Calculated properties

| formula | system | method | remark | activation barrier from the separately adsorbed reactants [eV] |
|---|---|---|---|---|
| the reaction Ir(MeCp)(chd)* + O* → Ir(cyclo[CH2CHCHCHCHCH])(MeCp)* + OH* on Ir(211) precovered with 7.7 O per nm² | 1.82 nm² cell, chd: 1,3-cyclohexadiene | optB88-vdW//rev-vdW-DF2 | the same calculation in rev-vdW-DF2 missed its lab check on clean surfaces' barriers; an adsorbate's ring lies on the surface, and has nearly left its metal; an adsorbed state may be short-lived; the barrier may be far too high, as the path may not begin at the reactant's lowest pose | 1.64 |
| surface reaction RuCl2(CO)3(ads) + Zn(ads) → RuCl(CO)3(ads) + ZnCl(ads) on Ru(0001) bearing 15.7 preadsorbed Zn per nm² | supercell area of 1.59 nm² | optB88-vdW//rev-vdW-DF2 | the same calculation in rev-vdW-DF2 missed its lab check on clean surfaces' barriers; it may split as it lands | 0.06 |